First-principles data

formula, symmetry, case, functional, remark, axial hyperfine parameter b of ⁹¹Zr (defined by A∥ = a + 2b) [MHz]
monoclinic zirconia, P21/c, "N_O–Nb_Zr complex, charge -1, spin 1/2, on the O site with 4 Zr at a mean 2.21 Å, about C1 symmetry, nucleus: Zr with 7 O at 2.05 to 2.28 Å, 3.43 Å from the atom with the most spin", r2SCAN on HSE06 geometries, hardly checked against measurements for such a metal; the isotropic part lacks core polarization; in a test radical the isotropic part was over 25% off the all-electron value, 0.55